r2SCAN gives Cu substituting for Si at the (211) twin boundary in C11b MoSi$_2$ (X_Si substitutional at the GB, distance to GB plane 2.0 Å, one X atom per 0.85 nm²) (remark: not checked against measurements) a segregation energy relative to a substitutional site in bulk MoSi$_2$ (negative = favorable segregation) of -0.63 eV.